DFT results

At the DFT-PBEsol level, Ti2ZnSi (space group Pmmm) shows a K_0 of 140 GPa.
According to DFT-r2SCAN, Cs2BrCl (space group Fm-3m) has a K_0 of 17 GPa.
At the MACE-MPA-0+D3(BJ) (machine-learned potential) level, Li2NbBiO6 (space group R-3) shows a K_0 of 127 GPa.
At the MACE-MPA-0+D3(BJ) (machine-learned potential) level, Zn2ScGa3O8 (space group R-3m) shows a K_0 of 173 GPa.
According to DFT-PBE, Na2TaNbO6 (space group R3) has a K_0 of 114 GPa.
At the PET-OMat-S+D3(BJ) (machine-learned potential) level, Ga2TeSe (space group P3m1) shows a K_0 of 29 GPa.
According to SevenNet-0 (machine-learned potential), Hf2ZrSi3O12 (space group P1) has a K_0 of 48 GPa.
According to DFT-r2SCAN, face-centered cubic platinum has a K_0 of 274 GPa. As measured, Pt (Fm-3m) has a bulk modulus of 275.3 GPa.
At the Stillinger-Weber (force field) level, Cd8TeSe6S (space group F-43m) shows a K_0 of 53 GPa.
At the DFT-r2SCAN level, diamond-cubic germanium shows a K_0 of 71 GPa. As measured, it has a bulk modulus of 75 GPa (diamond, single crystal, adiabatic).
At the PET-MAD-S 1.6 (machine-learned potential) level, TaRu2Al (space group P4/mmm) shows a K_0 of 204 GPa.
According to GFN1-xTB (tight binding), SiC3 (space group Imm2) has a K_0 of 301 GPa.
According to MACE-MPA-0 (machine-learned potential), Sr2HfSnO6 (space group C2/m) has a K_0 of 150 GPa.
At the MACE-MPA-0 (machine-learned potential) level, Ga2AlInO6 (space group R3) shows a K_0 of 186 GPa.
At the PET-MAD-S 1.6 (machine-learned potential) level, InWO3 (space group Pm-3m) shows a K_0 of 223 GPa.
At the MACE-MPA-0 (machine-learned potential) level, Co4HfZrSi2Ge2 (space group Amm2) shows a K_0 of 172 GPa.